Computed values

With r2SCAN, we obtain for ordered In$_{0.5}$Al$_{0.5}$As (space group P-4m2) a density of 4.74 g/cm3, a decomposition energy (negative if stable) of 20 meV/atom and a cohesive energy of 3.42 eV/atom.
With r2SCAN, we obtain for Ga$_{2}$AuHf (space group P4/mmm) an enthalpy of formation of -0.5 eV/atom.
With HSE06, we obtain for KSb$_{3}$O$_{8}$ (space group P-3m1) a computed minimum direct band gap of 3.74 eV, a computed band gap including spin-orbit coupling of 3.55 eV, a density of 4.57 g/cm3 and a decomposition energy (negative if stable) of 105 meV/atom.
With r2SCAN, we obtain for Pb$_{2}$Zr$_{6}$C$_{5}$ (space group P-3m1) an enthalpy of formation of -0.8 eV/atom.
With r2SCANh, we obtain for ordered Zr$_{11}$Ta$_{0.5}$Nb$_{0.5}$O$_{12}$N$_{8}$ (space group Pm) a magnetic moment per atom of 0.0 μ_B/atom.
Calculations on Hf$_{5}$Mg$_{2}$O$_{12}$ (space group P1) with r2SCAN, of the electrons alone, at long wavelengths yield a double refraction of 0.039 and a refractive index of 2.032.
With r2SCAN, we obtain for RbScC$_{2}$O$_{6}$ (space group R-3) a magnetic moment per atom of 0.0 μ_B/atom.
Calculations on a neutral $\mathrm{V_{N}}$ center in Hf$_{2}$MgLi$_{2}$N$_{4}$ (space group P6$_{3}$/mmc) (N-rich conditions) with r2SCAN yield a formation enthalpy of 4.2 eV.
With r2SCAN+rVV10, we obtain for Ba7Zn2In4Sn6Br2 (space group R-3m) a volume of 34 Å3/atom.
With HSE06, we obtain for Hf$_{2}$ThSe$_{6}$ (space group P-31m) a computed minimum direct band gap of 2.33 eV and a computed band gap including spin-orbit coupling of 1.79 eV.
With r2SCAN+rVV10, we obtain for BaMg$_{3}$P$_{2}$O$_{12}$S (space group P-3) a magnetic moment per atom of 0.0 μ_B/atom.
Calculations on NbNaRb$_{2}$O$_{4}$ (space group Pmmn) with HSE06 yield a volume of 20 Å3/atom.
Calculations on an IrTaAs(100) slab (space group Pnma) with r2SCAN yield a surface formation energy of 0.9 J m⁻².
Calculations on a ThSiS$_{4}$(100) slab (space group I4$_{1}$/amd) with r2SCAN yield an ionization potential (IP) of 6.3 eV.
With r2SCAN+rVV10, we obtain for Ca$_{3}$SiO$_{6}$ (space group P2$_{1}$) (treated as non-magnetic) a volume of 13 Å3/atom.
Calculations on SbO2(OH)·H2O (space group Pc) with r2SCAN+rVV10 yield a K$_{0}$ of 71 GPa.